Simulation summary

formula & theory & remark & result \\
\hline
P63/mmc RhTe(10-10) on Pnma ScAlO3(100) & r2SCAN+rVV10 & this method failed a lab check: work of separation & work of interfacial separation 0.438 J m-2 \\
R-3 MgTiO3(10-14) on Fm-3m Rb2TeCl6(110) & r2SCAN+rVV10 & - & work of interfacial separation 0.369 J m-2; d_min (film–substrate) 2.62 Å; interface dipole 0.681 eV \\